First-principles data

When Sr2SnWO6 (P21/c) is calculated with r2SCAN+U, the V/N is 14.6 Å3/atom.
When Fe3Na8S8 (C2) is calculated with DFT (PBEsol) (remark: the magnetic order is undecided), the site magnetic moment (max.) is 2.88 μ_B, the μ0M is 0.00 T, the magnitude of the spin polarisation P at the Fermi energy is 0.0 % and the energy by which FM order is favored over the best competing order is -144 meV per magnetic atom.
We ran r2SCAN+U on Mo2NiO7 (C2) and found that its mass per unit volume is 4.06 g cm⁻³ and its energy above the convex hull of competing phases is 34 meV per atom.
When chromium(III) borate (CrBO3) (R-3c) is calculated with r2SCAN+U, the site magnetic moment (max.) is 2.49 μ_B and the μ0M is 0.81 T.